First-principles data

Q: What does rev-vdW-DF2 on r2SCAN+rVV10 geometries give for the reaction Si-O + H2O → Si-OH + H-O of one molecule with one Si-O bond in glassy SiO_x at x = 1.75 (Si40O70 structural model) (lowest found in a search over such bonds) (remark: the same calculation in r2SCAN+rVV10 missed its lab check on reaction energies; the glass is a bond-switching model)?
A: The reaction energy ΔE referenced to the isolated molecule and the bare glass, negative if favorable is -0.49 eV.

Q: What does r²SCAN give for WSi2 (I4/mmm) (C11b structure, in shear on (013) along [100], other stresses relaxed)?
A: The initial shear modulus is 220 GPa.

Q: What does r2SCAN+rVV10 give for the reaction SiH4(g) → SiH3* + H* (dissociative adsorption) at the two atoms of one dimer (bare As and bare As) on clean GaAs(001)-c(4×4)β surface (the dimer is the middle one of its block, 1.28 nm² cell)?
A: The R(Si-As) in the transition-state geometry, new bond is 2.47 angstrom, the R(H-As) in the transition-state geometry, new bond is 1.86 angstrom, the transition-state interatomic distance of the Si–H bond broken in the reaction is 1.93 angstrom and the lower bound on the imaginary frequency of the transition state is 455 cm⁻¹.

Task: estimate the r2SCAN+rVV10 result for the band of the Si-O stretch of OH bonded to Si (mixed with the motion of the slab's own bonds; the lower in wavenumber of 2 such; one mode per cell) at the reacting site before the step O-H* + O-SiH3* → (O)2SiH2* + H2 (earlier: SiH3(NiPr2) binds at O-H and loses NiPr2 as HNiPr2) on amorphous SiO2 with 4.1 OH per nm² (1.5 nm² cell) (remark: not checked against measurements; one small patch, and a learned potential made the glass).
Answer: absolute IR intensity A per cell (E-field perpendicular to the surface) 8.8 km/mol

Q: What does ωB97X-D3(BJ) give for gaseous CoI3⁺ (quartet, rearranged, cation of: cobalt triiodide)?
A: The Hirshfeld charge of the cobalt atom is 0.28 e, the lowest I Hirshfeld atomic charge is 0.05 e, the Hirshfeld charge of the most positive iodine atom is 0.34 e, the Hirshfeld spin population ρ_spin(Co) is 2.52, the minimum stockholder (Hirshfeld) spin population at an individual I atom is 0.07 and the highest Hirshfeld atomic spin density on any I atom is 0.34.

Task: estimate the r2SCAN+rVV10 result for the reaction Ru(dmbd)(CO)3 → Ru(dmbd)(CO)2* + CO* (dissociative adsorption; dmbd = 2,3-dimethylbutadiene) on bare TiN(100) (1.16 nm² cell).
Answer: transition-state interatomic distance of the Ru–C bond broken in the reaction 2.24 angstrom and lower bound on the imaginary frequency of the transition state 130 cm⁻¹

Task: estimate the harmonic transition-state theory on rev-vdW-DF2 result for the surface reaction N2H4(ads) + F(ads) → NH2NH(ads) + HF(ads) on Mo(110) bearing 7.1 preadsorbed F per nm² (1.12 nm² cell) (remark: this method missed its lab check on clean surfaces' barriers; the layer rearranges into a higher form than its reference, and a lower one may exist).
Answer: log10 of the forward rate constant in site⁻¹ s⁻¹ at 200 °C and unit coverages 5.5, log10 of the forward rate constant in site⁻¹ s⁻¹ at 300 °C and unit coverages 6.8 and log10 of the forward rate constant in site⁻¹ s⁻¹ at 400 °C and unit coverages 7.7

Task: estimate the scalar-relativistic ωB97M-V result for an isolated neutral Mg–Fe atom pair (lowest electronic state found, relative to the separate atoms) (remark: not checked against measurements).
Answer: pair potential V(r) at r = 0.15 Å 10631.6 eV, pair potential V(r) at r = 0.2 Å 6058.7 eV, pair potential V(r) at r = 0.25 Å 3832.6 eV, pair potential V(r) at r = 0.3 Å 2585.3 eV, pair potential V(r) at r = 0.35 Å 1742.1 eV and pair potential V(r) at r = 0.4 Å 1203.2 eV

Task: estimate the HISS result for interstitial H near the interface of monoclinic ZrO2(001) on amorphous SiO2 (6.3 Å into the amorphous SiO2 from interface 1, bonded to 1 O at charge +1, bonded to 1 Si at charge -1) (remark: one site in one model; its depth differs with its charge; the same calculation in HSE06 missed its lab check).
Answer: height of the +1/-1 charge-state transition level above the valence band maximum of monoclinic ZrO2 4.66 eV

Q: What does LAK on r2SCAN geometries give for interstitial H (charge 0; as H on metal; nearest metals Ga at 2.0 Å, Ga at 2.4 Å, Ga at 2.9 Å, Ga at 3.0 Å and Ga at 3.0 Å) in amorphous GaZnO_x (Ga/Zn = 5/1) (remark: not checked against measurements; a learned potential made the glass; this form is never the stable one in HSE06)?
A: The rms width of the whole ESR spectrum from In, Ga and H hyperfine coupling is 21.0 mT, the overall ESR hyperfine broadening from In, Ga and H nuclei (standard deviation σ, single dominant nucleus excluded) is 3.8 mT and the fractional spin participation ratio in a supercell of approximately 170 atoms is 0.023.

Task: estimate the RPBE on rescaled r2SCAN geometries result for the Al-H pair (Al on Ru's site and interstitial H) in Ru (P63/mmc) (96-site supercell, 4.28 Å apart, sharing 1 host neighbour, H beside 6 Ru) (remark: not checked against measurements).
Answer: binding energy of the complex (positive if association is favoured) -0.004 eV

Task: estimate the optB88-vdW//rev-vdW-DF2 result for Ir(cyclo[CH2CHCHCHCHCH])/Ir(111) (remark: the same calculation in rev-vdW-DF2 missed its lab check).
Answer: formation energy relative to Ir(s), CH4(g) and H2(g) 5.72 eV

Q: What does r²SCAN give for a Ga atom (neighbours O at 1.81, 1.82 and 1.85 Å; nearest metal Zn at 3.05 Å; 1.92 Å from the defect) at an O vacancy (charge +1; the missing O was bonded to 2 Ga and 2 Zn; nearest metals Ga at 1.7 Å, Ga at 1.9 Å, Zn at 2.5 Å, Zn at 3.3 Å and Zn at 3.7 Å) in low-density a-InGaZnO4 (ρ = 5.24 g/cm³) (remark: not checked against measurements; a learned potential made the glass; this method's Ga and In couplings were 30 to 70% too small in two measured radicals; the isotropic part lacks core polarization; this form is never the stable one in HSE06)?
A: The A_iso(⁶⁹Ga) is 571 MHz, the smallest-magnitude principal value of the ⁶⁹Ga hyperfine tensor is 530 MHz, the ⁶⁹Ga hyperfine coupling Ayy (intermediate-magnitude principal value) is 534 MHz and the ⁶⁹Ga hyperfine tensor eigenvalue of greatest magnitude is 649 MHz.

Q: What does TASK give for a C dangling bond (backed by three Si, a C adatom over a second-layer C) with N in place of the C near the interface of SiO2 on the polar faces of 4H-SiC (0.4 Å into the amorphous SiO2 from interface 1, the Si face, (0001), of 4H-SiC against SiO2) (remark: one site in one model; includes a wider rearrangement of the stack; the same calculation in HSE06 missed its lab check)?
A: The position of the +1/0 charge transition level relative to the valence-band maximum of 4H-SiC is 0.99 eV and the position of the 0/-1 charge transition level relative to the valence-band maximum of 4H-SiC is 1.76 eV.

Q: What does RPBE//rev-vdW-DF2 give for SiF2CH3* dissociation into CH3* and SiF2* on W(110) (remark: not checked against measurements)?
A: The energy of reaction with all species adsorbed separately is -0.06 eV.

Task: estimate the ωB97M-V//ωB97X-D3(BJ) result for the gas-phase dissociative electron attachment e⁻ + Ta(NtBu)(OH)2 → Ta(NtBu)(OH) + OH⁻ (remark: not checked against measurements; spin-contaminated).
Answer: reaction threshold energy from thermochemistry at 0 K 3.76 eV